Within r²SCAN, amorphous Ni54Ti27Mo19 (remark: a learned potential made the glass) is found to have a harmonic heat capacity (500 K) of 0.386 J/(g K) and a harmonic heat capacity (600 K) of 0.389 J/(g K).
amorphous Si33Te67 was studied in r²SCAN+rVV10 (remark: a learned potential made the glass), where its harmonic heat capacity (500 K) equals 0.255 J/(g K) and its harmonic heat capacity (600 K) equals 0.258 J/(g K).